Q: What does PBEsol give for Ca2YGa3 [P4/mmm]?
A: The bulk modulus is 49 GPa.

Task: estimate the PBEsol result for orthorhombic SiSO [I2₁2₁2₁, No. 24].
Answer: bulk modulus 31 GPa

Task: estimate the PBEsol result for Cs2SbOF5 [I4mm].
Answer: bulk modulus 14 GPa

Q: What does PBEsol give for tetragonal Fe₂RuIn₃ [P4/mmm, No. 123]?
A: The bulk modulus is 123 GPa.

Task: estimate the PBEsol result for CaRh2P2 [I4/mmm].
Answer: bulk modulus 151 GPa

Q: What does r²SCAN give for LuRhF6 [R-3]?
A: The bulk modulus is 20 GPa.

Q: What does PET-MAD-S 1.6 (machine-learned potential) give for trigonal SrCaLi₂P₂ [P-3m1, No. 164]?
A: The bulk modulus is 48 GPa.

Task: estimate the PET-OMat-S (machine-learned potential) result for NiGa2Se4 [I-42m].
Answer: bulk modulus 31 GPa